{"formula": "bare Ta(110) surface", "case": "ordered monolayer of the phosphonic acid C8H19O3P (R-PO(OH)2 → RPO3* + H2, R = octyl), 2-molecule cell, 5.21 molecules/nm²", "xc": "rev-vdW-DF2", "remark": "this kind of calculation missed its lab check", "z_max(molecules) − z_max(uncoated surface), excluding H atoms [Å]": 12.1}
{"formula": "unmodified NiAl (110) surface", "case": "ordered monolayer of the thiol C6H5F9S (R-SH → RS* + ½ H2, R = 1H,1H,2H,2H-perfluorohexyl), 1-molecule cell, 2.89 molecules/nm²", "xc": "rev-vdW-DF2", "remark": "this kind of calculation missed its lab check", "z_max(molecules) − z_max(uncoated surface), excluding H atoms [Å]": 7.7}
{"formula": "bare Nb(110) surface", "case": "ordered monolayer of the carboxylic acid C5H10O2 (R-COOH → RCOO* + ½ H2, R = butyl), 1-molecule cell, 4.34 molecules/nm²", "xc": "rev-vdW-DF2", "remark": "this kind of calculation missed its lab check; a carboxylate has bent over, and binds through its carbon too", "z_max(molecules) − z_max(uncoated surface), excluding H atoms [Å]": 5.8}
{"formula": "bare tetragonal SrTiO3(001), TiO2-ended", "case": "ordered monolayer of the phosphonic acid C4H11O3P (R-PO(OH)2 → RPO3H* + H*, R = butyl, H* on a surface anion), 2-molecule cell, 2.2 molecules/nm²", "xc": "rev-vdW-DF2", "remark": "this kind of calculation missed its lab check", "z_max(molecules) − z_max(uncoated surface), excluding H atoms [Å]": 5.7}
{"formula": "unmodified TiN (100) surface", "case": "ordered monolayer of the phosphonic acid C6H6F9O3P (R-PO(OH)2 → RPO3H* + ½ H2, R = 1H,1H,2H,2H-perfluorohexyl), 2-molecule cell, 3.74 molecules/nm²", "xc": "rev-vdW-DF2", "remark": "this kind of calculation missed its lab check", "z_max(molecules) − z_max(uncoated surface), excluding H atoms [Å]": 11.1}
{"formula": "bare Ru(0001) surface", "case": "ordered monolayer of the carboxylic acid C7H5F9O2 (R-COOH → RCOO* + ½ H2, R = 1H,1H,2H,2H-perfluorohexyl), 1-molecule cell, 2.27 molecules/nm²", "xc": "rev-vdW-DF2", "remark": "this kind of calculation missed its lab check", "z_max(molecules) − z_max(uncoated surface), excluding H atoms [Å]": 8.5}
{"formula": "bare Au(111)", "case": "ordered monolayer of the amine C10H6F17N (R-NH2 → RNH2*, R = 1H,1H,2H,2H-perfluorodecyl), 2.75 molecules per nm², 1 per cell", "xc": "rev-vdW-DF2", "remark": "this kind of calculation missed its lab check; without the herringbone reconstruction", "z_max(molecules) − z_max(uncoated surface), excluding H atoms [Å]": 11.4}
{"formula": "bare RuAl(110)", "case": "ordered monolayer of the thiol C11H24S (R-SH → RS* + ½ H2, R = undecyl), 3.99 molecules per nm², 1 per cell", "xc": "rev-vdW-DF2", "remark": "this kind of calculation missed its lab check; r2SCAN+rVV10's magnetism here may be an artefact", "z_max(molecules) − z_max(uncoated surface), excluding H atoms [Å]": 12.1}
{"formula": "bare Rh(111) surface", "case": "ordered monolayer of the phosphonic acid C4H11O3P (R-PO(OH)2 → RPO3* + H2, R = butyl), 2-molecule cell, 4.6 molecules/nm²", "xc": "rev-vdW-DF2", "remark": "this kind of calculation missed its lab check", "z_max(molecules) − z_max(uncoated surface), excluding H atoms [Å]": 7.1}
{"formula": "bare RuO2(110)", "case": "ordered monolayer of the phosphonic acid C18H39O3P (R-PO(OH)2 → RPO3H* + H*, R = octadecyl, H* on a surface anion), 5.1 molecules per nm², 2 per cell", "xc": "rev-vdW-DF2", "remark": "this kind of calculation missed its lab check; r2SCAN+rVV10's magnetism here may be an artefact; not every molecule is bonded to the surface; protons moved, so the layer isn't quite the equation's product; without spin, though the layer may be magnetic", "z_max(molecules) − z_max(uncoated surface), excluding H atoms [Å]": 24.2}
{"formula": "bare Mo(110) surface", "case": "ordered monolayer of the carboxylic acid C7H5F9O2 (R-COOH → RCOO* + ½ H2, R = 1H,1H,2H,2H-perfluorohexyl), 1-molecule cell, 2.86 molecules/nm²", "xc": "rev-vdW-DF2", "remark": "this kind of calculation missed its lab check; a carboxylate has bent over, and binds through its carbon too", "z_max(molecules) − z_max(uncoated surface), excluding H atoms [Å]": 8.3}
{"formula": "bare rutile TiO2(110)", "case": "ordered monolayer of the thiol C10H5F17S (R-SH → RS* + H*, R = 1H,1H,2H,2H-perfluorodecyl, H* on a surface anion), 2-molecule cell, 2.09 molecules/nm²", "xc": "rev-vdW-DF2", "remark": "this kind of calculation missed its lab check; sensitive to the slab's thickness", "z_max(molecules) − z_max(uncoated surface), excluding H atoms [Å]": 8.9}
{"formula": "bare Cu(110) surface", "case": "ordered monolayer of the thiol C12H26S (R-SH → RS* + ½ H2, R = dodecyl), 2-molecule cell, 4.46 molecules/nm²", "xc": "rev-vdW-DF2", "remark": "this kind of calculation missed its lab check; without the metal adatoms that real thiolates bind", "z_max(molecules) − z_max(uncoated surface), excluding H atoms [Å]": 13.1}
{"formula": "bare rutile GeO2(110)", "case": "ordered monolayer of the carboxylic acid C9H18O2 (R-COOH → RCOO* + H*, R = octyl, H* on a surface anion), 2-molecule cell, 3.74 molecules/nm²", "xc": "rev-vdW-DF2", "remark": "this kind of calculation missed its lab check; sensitive to the slab's thickness", "z_max(molecules) − z_max(uncoated surface), excluding H atoms [Å]": 8.2}
{"formula": "bare Ir(111) surface", "case": "ordered monolayer of the amine C8H19N (R-NH2 → RNH2*, R = octyl), 1-molecule cell, 3.93 molecules/nm²", "xc": "rev-vdW-DF2", "remark": "this kind of calculation missed its lab check", "z_max(molecules) − z_max(uncoated surface), excluding H atoms [Å]": 8.9}
{"formula": "uncoated W2N(001) in the tetragonal β-Mo2N structure type", "case": "ordered monolayer of the thiol C10H5F17S (R-SH → RS* + ½ H2, R = 1H,1H,2H,2H-perfluorodecyl), 2-molecule cell, 2.18 molecules/nm²", "xc": "rev-vdW-DF2", "remark": "this kind of calculation missed its lab check", "z_max(molecules) − z_max(uncoated surface), excluding H atoms [Å]": 10.3}
{"formula": "α-quartz SiO2(10-10) with 7.6 vicinal silanols per nm²", "case": "ordered monolayer of the aminosilane C14H16F17NSi (O-H* + R-SiMe2(NMe2) → O-SiMe2R* + HNMe2, R = 1H,1H,2H,2H-perfluorodecyl), 2-molecule cell, 2.55 molecules/nm²", "xc": "rev-vdW-DF2", "remark": "this kind of calculation missed its lab check", "z_max(molecules) − z_max(uncoated surface), excluding H atoms [Å]": 12.0}
{"formula": "fully H-terminated diamond (111), i.e. one H atop each top-layer C", "case": "ordered monolayer of the alkyne C10H18 (C-H* + R-C≡CH → C-CH=CHR*, R = octyl), 1-molecule cell, 4.56 molecules/nm²", "xc": "rev-vdW-DF2", "remark": "this kind of calculation missed its lab check", "z_max(molecules) − z_max(uncoated surface), excluding H atoms [Å]": 10.9}
{"formula": "bare Al(111) surface", "case": "ordered monolayer of the thiol C6H6S (R-SH → RS* + ½ H2, R = phenyl), 2-molecule cell, 4.84 molecules/nm²", "xc": "rev-vdW-DF2", "remark": "this kind of calculation missed its lab check", "z_max(molecules) − z_max(uncoated surface), excluding H atoms [Å]": 6.0}
{"formula": "bare Re(0001) surface", "case": "ordered monolayer of the amine C18H39N (R-NH2 → RNH2*, R = octadecyl), 2-molecule cell, 4.36 molecules/nm²", "xc": "rev-vdW-DF2", "remark": "this kind of calculation missed its lab check", "z_max(molecules) − z_max(uncoated surface), excluding H atoms [Å]": 19.7}
{"formula": "unmodified GaN (10-10) surface", "case": "ordered monolayer of the phosphonic acid C12H27O3P (R-PO(OH)2 → RPO3H* + H*, R = dodecyl, H* on a surface anion), 2-molecule cell, 2.43 molecules/nm²", "xc": "rev-vdW-DF2", "remark": "this kind of calculation missed its lab check; protons moved, so the layer isn't quite the equation's product", "z_max(molecules) − z_max(uncoated surface), excluding H atoms [Å]": 9.3}
{"formula": "bare Ag(111) surface", "case": "ordered monolayer of the phosphonic acid C11H26NO3P (R-PO(OH)2 → RPO3H* + ½ H2, R = 11-aminoundecyl), 2-molecule cell, 3.97 molecules/nm²", "xc": "rev-vdW-DF2", "remark": "this kind of calculation missed its lab check", "z_max(molecules) − z_max(uncoated surface), excluding H atoms [Å]": 13.7}
{"formula": "bare rutile SnO2(110)", "case": "ordered monolayer of the amine C8H19N (R-NH2 → RNH2*, R = octyl), 2-molecule cell, 4.66 molecules/nm²", "xc": "rev-vdW-DF2", "remark": "this kind of calculation missed its lab check; sensitive to the slab's thickness; not every molecule is bonded to the surface", "z_max(molecules) − z_max(uncoated surface), excluding H atoms [Å]": 9.9}
{"formula": "hydroxylated monoclinic HfO2(-111), with 2.3 terminal OH and 2.3 bridging OH per nm²", "case": "ordered monolayer of the silanetriol C4H12O3Si (O-H* + R-Si(OH)3 → O-Si(OH)2R* + H2O, R = butyl), 2.29 molecules per nm², 1 per cell", "xc": "rev-vdW-DF2", "remark": "this kind of calculation missed its lab check; the silanes aren't cross-linked; protons moved, so the layer isn't quite the equation's product; includes a rearrangement of the surface", "z_max(molecules) − z_max(uncoated surface), excluding H atoms [Å]": 3.2}
{"formula": "bare Ni(111) surface", "case": "ordered monolayer of the thiol C6HF5S (R-SH → RS* + ½ H2, R = pentafluorophenyl), 2-molecule cell, 3.85 molecules/nm²", "xc": "rev-vdW-DF2", "remark": "this kind of calculation missed its lab check", "z_max(molecules) − z_max(uncoated surface), excluding H atoms [Å]": 7.3}
{"formula": "Ge(111) surface whose outermost atoms are each bonded to one terminal H", "case": "ordered monolayer of the alkyne C12H5F17 (Ge-H* + R-C≡CH → Ge-CH=CHR*, R = 1H,1H,2H,2H-perfluorodecyl), 2-molecule cell, 2.89 molecules/nm²", "xc": "rev-vdW-DF2", "remark": "this kind of calculation missed its lab check", "z_max(molecules) − z_max(uncoated surface), excluding H atoms [Å]": 13.2}
{"formula": "bare WC(0001), ending in W", "case": "ordered monolayer of the thiol C6H6S (R-SH → RS* + ½ H2, R = phenyl), 4.55 molecules per nm², 2 per cell", "xc": "rev-vdW-DF2", "remark": "this kind of calculation missed its lab check", "z_max(molecules) − z_max(uncoated surface), excluding H atoms [Å]": 6.3}